DFT results

SevenNet-l3i5 (machine-learned potential) gives BaCdBiH (space group P4/nmm, No. 129) a lowest optical phonon frequency at Γ (imaginary shown as negative) of 20.38 cm^-1.
SevenNet-0+D3(BJ) (machine-learned potential) predicts that CsIBr6 (space group P-1, No. 2) (P1 starting geometry) has a formation energy per atom of -0.86 eV atom⁻¹.
r2SCAN predicts that URhIn (space group P-62m, No. 189) has a N(E) within ~0.2 eV of E_F of 1.138 states/eV per atom, a spin polarisation of the electronic states near the Fermi level of 39.87 % and a largest on-site spin moment of 2.265 μ_B.
AK13 predicts that Ga7AlTe2Se6 (space group P3m1, No. 156) has a conduction-band effective mass of 0.61 m₀.
PBEsol gives Y3Co (space group Cmcm, No. 63) an average volume per atom of 24.8 Å^3/atom.
PBEsol predicts that Ta3Sn (space group Pm-3n) (-1% biaxial strain in the (110) plane) has a N(E) within ~0.2 eV of E_F of 1.101 states/eV per atom, a strain energy per atom of 2.397 meV/atom and a mean in-plane stress σ_∥ (positive = tensile) of -1.919 GPa.
LDA predicts that Cs2In3I2Br3 (space group C2/m, No. 12) has an average volume per atom of 38.6 Å^3/atom.
r2SCAN+rVV10 gives Sc2Si4O11 (space group P-1, No. 2) a conduction-band effective mass of 1.41 m₀.
LMBJ predicts that Mg2PbSe2Te (space group Cmc21) (on the lattice of Mg2CdSe2Te) has a directionally averaged hole effective mass (harmonic mean) of 0.960 m₀.
HSE06 gives Fe3Se (space group Cmcm, No. 63) (remark: doubtful: the run may have ended in a false, metastable or unconverged electronic or spin state; without LO-TO splitting) a maximum zone-center phonon frequency (no LO-TO splitting) of 281 cm^-1.
r2SCAN gives VIr2 (space group Cmcm) a formation energy per atom of -0.46 eV atom⁻¹.
PBEsol gives MgCdZn4Se6 (space group Cm, No. 8) (keeping the MgCdZn4S6 lattice) a directionally averaged hole effective mass (harmonic mean) of 0.336 m₀.